Calculated properties

[PBE0-D3(BJ)] gaseous ScCl3, 10 Pa in 100 Pa of N2 (remark: not checked against measurements): log₁₀ of the equilibrium monomer fraction on a formula-unit basis at 100 °C = -7.5, log₁₀ of the equilibrium monomer fraction on a formula-unit basis at 200 °C = -4.6, log₁₀ of the equilibrium monomer fraction on a formula-unit basis at 300 °C = -2.6, log₁₀ of the equilibrium monomer fraction on a formula-unit basis at 400 °C = -1.3
[PBE0-D3(BJ)] gaseous CuI, partial pressure 10 Pa in 100 Pa of N₂ (remark: not checked against measurements): log₁₀ of the equilibrium monomer fraction on a formula-unit basis at 100 °C = -16.2, log₁₀ of the equilibrium monomer fraction on a formula-unit basis at 200 °C = -11.1, log₁₀ of the equilibrium monomer fraction on a formula-unit basis at 300 °C = -7.8, log₁₀ of the equilibrium monomer fraction on a formula-unit basis at 400 °C = -5.4